Calculated properties

compound	space group	system	method	remark	result
SnPb4Se2Te3	#44	(010) plane strained biaxially by +4.5%, remaining dimensions unchanged	HSE06 hybrid DFT	-	computed energy band gap 1.02 eV
Ba2InO3Br	P4/nmm	-	DFT-LDA	doubtful: it includes the strain energy of another functional's geometry	enthalpy of formation -2.52 eV atom⁻¹
Al2NiIr2MnZr2	#115	-	r2SCAN meta-GGA	-	N(E) within ~0.2 eV of E_F 0.472 states/eV per atom; Hill shear modulus 78.62 GPa; isotropic Young's modulus in the Voigt–Reuss–Hill (VRH) scheme 208.1 GPa; single-crystal elastic constant C11 314.5 GPa; single-crystal elastic constant C12 119.8 GPa; single-crystal elastic constant C13 156.9 GPa
C20H17ClN2O4	P1	at 4.5 GPa	rVV10	-	computed E_g^dir 2.915 eV